Simulation summary

1. wurtzite GaN (space group P6₃mc), beryllium at an interstitial site (Beᵢ), ground-state configuration along the migration path: r2SCAN meta-GGA (remark: a rival form or path lies close; not checked against measurements) defect relaxation volume in charge state +2 at E_F = E_VBM 7.6 Å^3, relaxation volume of the defect with charge +2, electron chemical potential at the CBM 19.0 Å^3